Calculated properties

[TPSS] Ca1 Mg2 O12 S3 (space group #176) (remark: doubtful: it includes the strain energy of another functional's geometry): formation enthalpy = -2.01 eV/atom
[rev-vdW-DF2] α-PbO: lattice constant a = 4.033 Å, c lattice constant = 5.040 Å; vs lab value: a = 3.97 Å (tP4)
[DFT-PBE] Cu2 Ga2 S1 Se3 (space group #139) (remark: doubtful: it includes the strain energy of another functional's geometry): formation enthalpy = -0.23 eV/atom
[DFT-PBEsol] (100)-oriented ordered Cd0.2Zn0.8Se surface (space group #119), 4.0 Å thick: E_vac − E_VBM = 5.63 eV
[PET-OMAD-S (machine-learned potential)] (110)-oriented Nb surface, 6.9 Å thick: specific surface energy = 2.12 J/m²; vs lab value: Nb (Im-3m): mean surface energy = 2.1 J/m² (high temperature, printed temperature unit doubtful)
[DFT-PBE] Co1 Fe7 N2 (space group #123): average volume per atom = 10.8 Å^3/atom
[DFT-PBEsol] ordered Sn0.5Ge0.5O2 (space group #65), neutral Va_{O} center (next to 1 Ge and 2 Sn), supercell of 24 atoms: mean outward displacement of first-shell atoms from the defect site = -0.099 Å, maximum host-atom displacement Δr_max = 0.199 Å
[rev-vdW-DF2] ordered Hf0.8Zr0.2N (space group #87): mean density of states in a window of roughly ±0.4 eV centred on E_F = 0.298 states/eV per atom
[DFT-PBEsol] Al1 Ti3 (space group #194), Hf_{Ti} center, 1 of 18 replaced: lattice constant a = 5.713 Å, c lattice constant = 4.626 Å, doped-site bond distance d_avg, averaged over the 12 nearest neighbours = 2.880 Å, change in average atomic volume = 1.322 %
[PBE+D3(BJ)] theta-Al2O3 (space group C2/m), (100) surface, 5.7 Å film: calculated electronic band gap = 4.46 eV; vs lab value: bulk Al2O3 (θ, C2/m): band gap = 7.4 eV
[PET-OMat-S (machine-learned potential)] Co1 Hf1 Si1 (space group #216): incompressibility = 144 GPa
[DFT (LDA)] (001)-oriented Mg3 Ru2 surface (space group #213), 7.0 Å thick: mean density of states in a window of roughly ±0.2 eV centred on E_F = 0.528 states/eV per atom
[DFT (r2SCAN)] In2 O6 W1 (space group #136): average volume per atom = 12.3 Å^3/atom
[MACE-MPA-0 (machine-learned potential)] ordered Sn0.5Si0.5O2 (space group #20): formation enthalpy = -2.22 eV/atom
[SCAN] C6 Si5 Sn1 (space group #8) (remark: doubtful: it includes the strain energy of another functional's geometry): formation enthalpy = -0.06 eV/atom
[PBE+D3(BJ)] Mo1 Se4 Ta1 (space group #59), isolated sheet, 1L nanosheet: average nearest-neighbor distance = 2.558 Å, vertical height h between the lowest and highest atoms = 3.364 Å, lattice constant a = 3.367 Å, b lattice parameter = 5.842 Å
[DFT-PBEsol] Fe2 O5 Sr3 (space group #71): incompressibility = 103 GPa
[RPBE+D3] alpha-Ga2O3 (space group R-3c), (0001) surface, 6.7 Å film: E_vac − E_VBM = 7.19 eV
[DFT (r2SCAN)] Au2Bi (space group Fd-3m), Sb substituting for Bi, 1 in 8 (remark: doubtful: it includes the strain energy of another functional's geometry): energy of substitution = 0.38 eV
[DFT-PBE] (010)-oriented ordered Mg0.5Zn0.5O surface (space group #12), 6.0 Å thick (remark: doubtful: it includes the strain energy of another functional's geometry): specific surface energy = 1.69 J/m²
[DFT (r2SCAN)] ordered Mg0.75Cd0.25S (space group #160), In_{Cd} center, -1.5% (111) epitaxial strain, dopant fraction 1/4: largest local magnetic moment (spin contribution) = 0.254 Bohr magnetons
[DFT-PBEsol] β-SnTe (remark: doubtful: the k-points may have missed a band edge, or a crossing of bands): calculated E_LUMO − E_HOMO = 0.051 eV
[DFT (LDA)] IrSbS (space group Pmn21): formation enthalpy = -0.56 eV/atom
[PBE+D4] Bi1 Cs2 F6 Na1 (space group #123), neutral Bi_{i} center, 30-atom supercell, elemental reference states (remark: doubtful: it includes the strain energy of another functional's geometry): formation energy = 5.32 eV